Computed values

non-crystalline In-Ga oxide of metal composition In:Ga = 3:1, In atom (bonded to 5 O; 3.47 Å from the defect) at interstitial H (charge -1; as H on metal; nearest metals Ga at 1.5 Å, Ga at 3.0 Å, In at 3.0 Å, Ga at 3.1 Å and Ga at 3.2 Å); HSE06 on r²SCAN geometries (remark: such values missed their lab check, which had only other elements; a learned potential made the glass; usually not the lowest form at this charge); indium-115 quadrupolar coupling C_Q: -81 MHz
non-crystalline In-Zn oxide of metal composition In:Zn = 5:1, In atom (bonded to 5 O; 2.93 Å from the defect) at interstitial H (charge -1; as H on metal; nearest metals In at 1.9 Å, In at 2.0 Å, In at 2.7 Å, In at 2.9 Å and In at 3.4 Å); r²SCAN (remark: such values missed their lab check, which had only other elements; a learned potential made the glass; usually not the lowest form at this charge; includes a lasting rearrangement of the glass); indium-115 quadrupolar coupling C_Q: 205 MHz; EFG tensor asymmetry: 0.60
a-InGaZnO (In:Ga:Zn = 3:1:2), In atom (bonded to 6 O; 3.58 Å from the defect) at an O vacancy holding one H (charge +1; as H on metal; the missing O was bonded to 3 In and 1 Zn; nearest metals Zn at 2.0 Å, In at 2.2 Å, In at 2.5 Å, In at 2.5 Å and In at 3.6 Å); LAK on r²SCAN geometries (remark: such values missed their lab check, which had only other elements; a learned potential made the glass); indium-115 quadrupolar coupling C_Q: 183 MHz
a-InGaZnO (In:Ga:Zn = 2:1:1), In atom (neighbours O at 2.16, 2.16, 2.22 and 2.34 Å; H at 1.74 Å; nearest metal In at 3.15 Å; 1.74 Å from the defect) at an O vacancy holding one H (charge +1; as H on metal; the missing O was bonded to 1 In and 2 Ga; nearest metals In at 1.9 Å, Ga at 2.4 Å, Ga at 2.7 Å, Zn at 3.2 Å and Zn at 3.3 Å); LAK on r²SCAN geometries (remark: such values missed their lab check, which had only other elements; a learned potential made the glass); indium-115 quadrupolar coupling C_Q: -398 MHz; EFG tensor asymmetry: 0.58
amorphous InGaZnO4 of low density (5.53 g/cm³), In atom (bonded to 6 O; 3.66 Å from the defect) at an O vacancy holding one H (charge -1; as H on metal; the missing O was bonded to 3 In and 1 Ga; nearest metals Ga at 1.9 Å, In at 2.6 Å, In at 2.7 Å, In at 3.1 Å and Ga at 3.2 Å); r²SCAN (remark: such values missed their lab check, which had only other elements; a learned potential made the glass; metals trap two of the electrons, and in HSE06 such forms are almost never as stable as charge +1; includes a lasting rearrangement of the glass); indium-115 quadrupolar coupling C_Q: 248 MHz; EFG tensor asymmetry: 0.38
a-InGaZnO (In:Ga:Zn = 10:1:1), In atom (bonded to 5 O; 2.81 Å from the defect) at interstitial H (charge -1; as a hydroxyl; nearest metals In at 2.5 Å, In at 2.6 Å, In at 2.8 Å, In at 2.8 Å and Zn at 3.4 Å); LAK on r²SCAN geometries (remark: such values missed their lab check, which had only other elements; a learned potential made the glass; it may ionize in a larger cell; metals trap two of the electrons, and in HSE06 such forms are almost never as stable as charge +1); indium-115 quadrupolar coupling C_Q: -341 MHz
non-crystalline In-Zn oxide of metal composition In:Zn = 1:3, In atom (bonded to 5 O; 2.71 Å from the defect) at an O vacancy holding one H (charge +1; as H on metal; the missing O was bonded to 2 In and 1 Zn; nearest metals Zn at 1.8 Å, In at 2.1 Å, Zn at 2.7 Å, In at 2.7 Å and Zn at 2.9 Å); r²SCAN (remark: such values missed their lab check, which had only other elements; a learned potential made the glass; includes a lasting rearrangement of the glass); indium-115 quadrupolar coupling C_Q: 213 MHz; EFG tensor asymmetry: 0.41
non-crystalline In-Zn oxide of metal composition In:Zn = 1:2, In atom (bonded to 6 O at 2.18 to 2.38 Å), quenched structure 1, no defects; r²SCAN (remark: such values missed their lab check, which had only other elements; a learned potential made the glass); indium-115 quadrupolar coupling C_Q: 90 MHz; EFG tensor asymmetry: 0.78
a-InGaZnO (In:Ga:Zn = 5:1:3), In atom (bonded to 5 O; 2.68 Å from the defect) at interstitial H (charge +1; as a hydroxyl; nearest metals Zn at 2.2 Å, Ga at 2.5 Å, In at 2.7 Å, In at 2.7 Å and In at 2.7 Å); r²SCAN (remark: such values missed their lab check, which had only other elements; a learned potential made the glass; the structure isn't a minimum in HSE06); indium-115 quadrupolar coupling C_Q: 104 MHz; EFG tensor asymmetry: 0.88
amorphous In-Ga-Zn oxide (In:Ga:Zn = 1:2:1), In atom (bonded to 6 O; 3.72 Å from the defect) at interstitial H (charge -1; as H on metal; nearest metals Zn at 1.7 Å, Ga at 1.9 Å, Ga at 2.5 Å, Ga at 2.8 Å and Zn at 3.1 Å); r²SCAN (remark: such values missed their lab check, which had only other elements; a learned potential made the glass; usually not the lowest form at this charge; includes a lasting rearrangement of the glass); indium-115 quadrupolar coupling C_Q: 295 MHz; EFG tensor asymmetry: 0.66
a-InGaZnO (In:Ga:Zn = 3:1:1), In atom (bonded to 5 O; 3.67 Å from the defect) at an O vacancy (charge 0; the missing O was bonded to 2 In and 1 Zn; nearest metals In at 1.3 Å, In at 2.2 Å, Zn at 2.8 Å, Ga at 3.2 Å and In at 3.5 Å); LAK on r²SCAN geometries (remark: such values missed their lab check, which had only other elements; a learned potential made the glass; includes a lasting rearrangement of the glass); indium-115 quadrupolar coupling C_Q: -270 MHz
a-InGaZnO (In:Ga:Zn = 4:2:3), In atom (bonded to 6 O; 3.64 Å from the defect) at interstitial H (charge -1; as H on metal; nearest metals In at 1.8 Å, In at 2.0 Å, Ga at 2.8 Å, Zn at 3.3 Å and Zn at 3.4 Å); HSE06 on r²SCAN geometries (remark: such values missed their lab check, which had only other elements; a learned potential made the glass; usually not the lowest form at this charge; includes a lasting rearrangement of the glass; the sign means little, as η is near 1); indium-115 quadrupolar coupling C_Q: 144 MHz
a-InGaZnO (In:Ga:Zn = 4:1:1), In atom (bonded to 5 O; 2.68 Å from the defect) at interstitial H (charge +1; as a hydroxyl; nearest metals In at 2.7 Å, Ga at 2.7 Å, In at 2.7 Å, In at 2.8 Å and In at 2.9 Å); HSE06 on r²SCAN geometries (remark: such values missed their lab check, which had only other elements; a learned potential made the glass); indium-115 quadrupolar coupling C_Q: 203 MHz
a-InGaZnO (In:Ga:Zn = 2:1:3), In atom (neighbours O at 1.99, 2.03, 2.10 and 2.13 Å; nearest metal Zn at 3.16 Å; 2.36 Å from the defect) at an O vacancy (charge +2; the missing O was bonded to 1 In, 1 Ga and 2 Zn; nearest metals Zn at 2.1 Å, Zn at 2.2 Å, In at 2.4 Å, Ga at 2.5 Å and In at 3.0 Å); r²SCAN (remark: such values missed their lab check, which had only other elements; a learned potential made the glass); indium-115 quadrupolar coupling C_Q: -380 MHz; EFG tensor asymmetry: 0.57
amorphous In-Ga oxide (In:Ga = 1:1), In atom (bonded to 6 O at 2.17 to 2.24 Å), defect-free, quenched sample 3; r²SCAN (remark: such values missed their lab check, which had only other elements; a learned potential made the glass; the sign means little, as η is near 1); indium-115 quadrupolar coupling C_Q: -143 MHz; EFG tensor asymmetry: 0.97
non-crystalline In-Zn oxide of metal composition In:Zn = 1:1, In atom (bonded to 6 O; 3.39 Å from the defect) at an O vacancy holding two H (charge 0; as two H on metals; the missing O was bonded to 4 In; nearest metals In at 2.1 Å, In at 2.1 Å, In at 2.3 Å, In at 2.5 Å and In at 3.5 Å); HSE06 on r²SCAN geometries (remark: such values missed their lab check, which had only other elements; a learned potential made the glass; includes a lasting rearrangement of the glass); indium-115 quadrupolar coupling C_Q: -274 MHz
non-crystalline In-Ga oxide of metal composition In:Ga = 1:5, In atom (bonded to 6 O at 2.09 to 2.39 Å), quenched structure 2, no defects; HSE06 on r²SCAN geometries (remark: such values missed their lab check, which had only other elements; a learned potential made the glass); indium-115 quadrupolar coupling C_Q: 254 MHz
amorphous In2O3, In atom (bonded to 6 O at 2.14 to 2.30 Å), defect-free, quenched sample 2; r²SCAN with semicore states (remark: such values missed their lab check, which had only other elements; a learned potential made the glass); indium-115 quadrupolar coupling C_Q: -144 MHz
amorphous In-Ga oxide (In:Ga = 2:1), In atom (bonded to 5 O; to 6 O without the defect; 3.67 Å from the defect) at an O vacancy (charge +2; the missing O was bonded to 1 In and 2 Ga; nearest metals Ga at 2.1 Å, In at 2.4 Å, Ga at 2.6 Å, In at 3.3 Å and In at 3.3 Å); HSE06 on r²SCAN geometries (remark: such values missed their lab check, which had only other elements; a learned potential made the glass); indium-115 quadrupolar coupling C_Q: 316 MHz
non-crystalline In-Zn oxide of metal composition In:Zn = 2:1, In atom (bonded to 6 O; 2.82 Å from the defect) at an O vacancy holding two H (charge +2; as one H on metal and a hydroxyl; the missing O was bonded to 4 In; nearest metals In at 2.1 Å, In at 2.2 Å, In at 2.7 Å, In at 3.1 Å and In at 3.5 Å); r²SCAN (remark: such values missed their lab check, which had only other elements; a learned potential made the glass); indium-115 quadrupolar coupling C_Q: -152 MHz; EFG tensor asymmetry: 0.78
amorphous In-Ga-Zn oxide (In:Ga:Zn = 3:2:1), In atom (bonded to 6 O at 2.11 to 2.34 Å), defect-free, quenched sample 1; r²SCAN (remark: such values missed their lab check, which had only other elements; a learned potential made the glass); indium-115 quadrupolar coupling C_Q: -74 MHz; EFG tensor asymmetry: 0.84
a-InGaZnO (In:Ga:Zn = 2:1:2), In atom (bonded to 6 O at 2.12 to 2.35 Å), quenched structure 2, no defects; LAK on r²SCAN geometries (remark: such values missed their lab check, which had only other elements; a learned potential made the glass); indium-115 quadrupolar coupling C_Q: 165 MHz
a-InGaZnO (In:Ga:Zn = 1:1:2), In atom (bonded to 5 O and 1 H; to 6 O without the defect; 2.28 Å from the defect) at an O vacancy holding one H (charge +1; as H on metal; the missing O was bonded to 1 In, 1 Ga and 2 Zn; nearest metals Zn at 1.9 Å, Zn at 1.9 Å, In at 2.3 Å, Ga at 2.9 Å and Ga at 3.6 Å); r²SCAN (remark: such values missed their lab check, which had only other elements; a learned potential made the glass); indium-115 quadrupolar coupling C_Q: -384 MHz; EFG tensor asymmetry: 0.28
a-InGaZnO (In:Ga:Zn = 2:2:1), In atom (bonded to 6 O at 2.10 to 2.36 Å), quenched structure 5, no defects; r²SCAN (remark: such values missed their lab check, which had only other elements; a learned potential made the glass); indium-115 quadrupolar coupling C_Q: 109 MHz; EFG tensor asymmetry: 0.45